HSEsol gives the Al–Y complex (Al_Ge–Y_Ge) in quartz-type germanium oxide (in its lowest form at each charge) (remark: not checked against measurements) a relaxation volume of the defect with charge 0 of 15.5 Å^3, a slope of the defect formation energy versus biaxial strain in the (001) plane (tensile positive) for charge state 0 of -117 meV/%, a dE_f/dε for uniaxial stress ∥ [100] (ε > 0 in tension, q = 0, min. over orientations) of -103 meV/% and a strain derivative of the defect formation energy for uniaxial stress along [100] (tensile strain positive), charge state 0, maximum over defect orientations of 20 meV/%. DFT-r2SCAN predicts that vacancy-trapped phosphorus in tantalum metal (Ta) (Im-3m, No. 229) (P next to 14 Ta) (remark: rough, from a coarse k-mesh) has a relaxation volume ΔV_rel of -5.2 Å^3. DD-r2SCAN gives the La–Y complex (La_Zr–Y_Hf) in ordered Hf0.5Zr0.5O2 (Pc, No. 7) (an ordered alloy, in its lowest form at each charge) (remark: the pair may not be bound; not checked against measurements) a relaxation volume ΔV_rel of the -2 charge state, Fermi energy at the valence band edge of 21.9 Å^3, a relaxation volume ΔV_rel of the -2 charge state, Fermi energy at the conduction band edge of 17.6 Å^3, a dE_f/dε_∥ ((001) biaxial strain, tension positive, charge state -2, E_F = E_VBM) of -405 meV/% and a first derivative of the defect formation energy with respect to tensile strain, [100] uniaxial stress, q = -2, Fermi level pinned at the top of the valence band of -65 meV/%. DFT-r2SCAN predicts that a Hf interstitial (Hf_i) in cubic yttrium(III) oxide (Ia-3, No. 206) (in the lowest form on its migration path) (remark: not checked against measurements) has a relaxation volume ΔV_rel of the +2 charge state, Fermi energy at the valence band edge of 13.6 Å^3 and a relaxation volume ΔV_rel of the +2 charge state, Fermi energy at the conduction band edge of 22.3 Å^3.